First-principles data

Compound, Symmetry, Method, Volume-normalised absorption cross-section of a small spherical particle in water over 400–700 nm [μm²/μm³], Volume-normalised absorption cross-section of a small spherical particle in water over 700–1350 nm [μm²/μm³]
hexagonal erbium silver silicide ErAgSi, #189, DFT (r2SCAN), 11, 4.0
Rh12Ir3Cu, P4/mmm, DFT (r2SCAN), 6.7, 1.5
monoclinic intermetallic CuAu8In2, #12, DFT (r2SCAN), 23, 2.1
rhombohedral intermetallic Ca3LaMg8, #160, DFT (r2SCAN), 31, 3.1
rhombohedral intermetallic Ca3PdAg8, #160, DFT (r2SCAN), 44, 3.1
hexagonal intermetallic YIrIn, #189, DFT (r2SCAN), 15, 5.6
MgZr3N, Pm-3m, DFT (r2SCAN), 15, 5.5
orthorhombic ordered Mg1.5Zn1.5Ga4, #71, DFT (r2SCAN), 6.4, 2.5